Computed values

a Ga vacancy with added 3 H near the interface of amorphous SiO2 on amorphous InGaZnO4 (model 2), 2.4 Å into the amorphous InGaZnO4 from interface 1 | HSE06 (remark: one site in one model) | net spin moment, q = +2 0.00 μB
vacant O site near the interface of SiO2 on the (001) surface of Si0.5Ge0.5 strained to Si, a-SiO2 side, 2.1 Å from interface 2, site with 2 Si nearest neighbors | HSE06 (remark: one site in one model) | net spin moment, q = 0 0.00 μB | nearest Si–Si spacing across the vacancy for q = 0 2.56 Å